{"compound": "ZrPtAg₂", "space_group": "Cmcm, orthorhombic", "method": "rSCAN", "remark": "doubtful: it includes the strain energy of another functional's geometry", "energy of formation [eV/atom]": -0.41}
{"compound": "LiCa₂NS", "space_group": "P4/mmm, tetragonal", "method": "PET-OMat-S (machine-learned potential)", "elastic constant C44 [GPa]": 36.48, "Poisson's ratio (Hill average)": 0.174, "longitudinal speed of sound in a polycrystal [km/s]": 7.326, "transverse speed of sound in a polycrystal [km/s]": 4.601, "elastic Debye temperature [K]": 578.0}
{"compound": "ordered Mg₀.₂₅Cd₀.₇₅S₀.₇₅Se₀.₂₅", "space_group": "P3m1, trigonal", "system": "(0001)-plane biaxial strain: +2.4%", "method": "PET-MAD-S 1.6 (machine-learned potential)", "volume [Å³/atom]": 26.1}
{"compound": "A15 Nb₃Sn", "space_group": "Pm3̄n, cubic", "method": "rSCAN", "density of states within about 0.2 eV of the Fermi level [states/eV per atom]": 1.393}